Calculated properties

With HSE06+D3, we obtain for a sheet of SnSe5 (space group C2/m) (4 layers) a calculated band gap of 0.94 eV. Calculations on CdZn<sub>3</sub>S<sub>3</sub>Se (space group P3m1) with HSE06 yield a lattice constant a of 3.951 Å and a lattice constant c of 26.11 Å. Calculations on a neutral Sn vacancy (site 2 of 6) in ordered Sn<sub>0.375</sub>Ge<sub>0.4375</sub>Si<sub>0.1875</sub> (space group Pm) (supercell size: 32 atoms) with r2SCAN yield a mean outward shift of the defect site's first shell of neighbours of -0.720 Å and a largest shift of a host atom of 2.356 Å. Calculations on the (10-11) surface of hexagonal La2O3 (space group P-3m1) (8.9 Å film) with r2SCAN+D3(BJ)-ATM+SOC yield an ionization energy of 2.42 eV. Calculations on AuZn<sub>5</sub> (space group P-62m) with r2SCAN yield a density of states within about 0.4 eV of the Fermi level of 0.167 states/eV per atom. With HSE06, we obtain for a neutral Rh-on-Au antisite (5-fold site) in La2RhAu3Zn4 (space group P-4m2) (30-atom cell) a density of states within about 0.4 eV of the Fermi level of 0.467 states/eV per atom. With vdW-DF-cx, we obtain for an atomically thin sheet of SnAu<sub>2</sub>F<sub>8</sub> (space group P-1) (N = 2 layers) an electron affinity of 7.33 eV. With PBEsol, we obtain for Ti substituting for Hf (site 2 of 4) in Hf4N3 (space group R3m) (1 in 16) a density of states within about 0.4 eV of the Fermi level of 0.427 states/eV per atom, a spin polarisation near the Fermi level of -0.38 % and a largest spin moment on one atom of 0.011 μB. With PBEsol+DMFT, we obtain for Mn<sub>3</sub>Co (space group Fm-3m) a largest lasting moment of a d shell in the paramagnet of 3.423 μB and a largest instantaneous moment of a d shell of 3.615 μB. With HSE06, we obtain for an atomically thin sheet of Hf<sub>2</sub>PtS<sub>3</sub>Se<sub>3</sub> an ionization energy of 6.27 eV. Calculations on a neutral Ni vacancy (site 1 of 5) in Fe3PtNi8 (space group P2/m) (24-atom cell, from the pure elements) with r2SCAN yield a defect formation energy of 1.78 eV. With HSE06, we obtain for CsRb<sub>4</sub>CuSb<sub>2</sub> (space group R-3m) an energy of mixing from Cs5CuSb2 and Rb5CuSb2 in the R-3m structure of -7.843 meV/atom.